Calculated properties

| crystal | space group | functional | result |
|---|---|---|---|
| Y2MnCrO6 | P21/c | r2SCAN+U | gap slope with pressure 1.2 meV/GPa; calculated gap slope with log volume -0.24 eV; calculated least direct gap slope with log volume -0.89 eV; log moment slope with log volume 0.26; hydrostatic bulk modulus 195 GPa |
| CaAgScF6 | P42nm | r2SCAN | gap slope with pressure -17.6 meV/GPa; calculated gap slope with log volume 1.23 eV; calculated least direct gap slope with log volume 1.12 eV; hydrostatic bulk modulus 69.8 GPa |
| monoclinic Cs₂Ga₂O(BO₃)₂ | P2₁/c, #14 | r2SCAN | gap slope with pressure 125 meV/GPa; calculated gap slope with log volume -4.31 eV; calculated least direct gap slope with log volume -4.31 eV; hydrostatic bulk modulus 34.5 GPa |
| tetragonal Ag₂BeSiS₄ | I4̄, #82 | r2SCAN | gap slope with pressure 51.1 meV/GPa; calculated gap slope with log volume -3.79 eV; calculated least direct gap slope with log volume -3.57 eV; hydrostatic bulk modulus 74.1 GPa |